Ag1 Ba2 In4 Zn3 (space group P4̄m2, #115), neutral hydrogen in an interstitial position, 30-atom cell, from the pure elements by PBEsol → defect formation energy -0.1 eV
PtS (space group P42/m), Ta substituting for Pt (site 1 of 3), 1 in 16 by PET-MAD-S 1.6 (machine-learned potential) → substitution energy -0.5 eV
Se1 Sr3 Te2(001) slab (space group Immm, #71), 20.6 Å film by mBEEF → ionisation energy 4.7 eV
Cd1 Cs1 N3 O6 (space group R3, #146), neutral nitrogen vacancy, 33-atom cell by PBEsol → net magnetic moment of the simulation cell (spin only) 1 μ_B, largest local magnetic moment (spin contribution) 0.357 μ_B
F6 Na2 Nb1 (space group P4₂/mnm, #136), vanadium incorporated on the niobium sublattice, 1 in 4 by r2SCAN → substitution energy -2.2 eV
C3 N3 V2 Zr4 (space group P3m1, #156), neutral nitrogen vacancy (next to 6 V), 36-atom cell, from the pure elements by r2SCAN → defect formation energy 1.1 eV
B2 Fe2 Ni1 (space group Immm, #71) by MACE-MPA-0 (machine-learned potential) → energy relative to the composition-weighted average of Fe₃B₂ and Ni₃B₂ in their Immm forms -13.02 meV per atom
Cl3 In1 K1 (space group R3, #146), cadmium incorporated on the indium sublattice (site 1 of 2), 1 in 8 by HSE06 (remark: doubtful: it includes the strain energy of another functional's geometry) → substitution energy 1.4 eV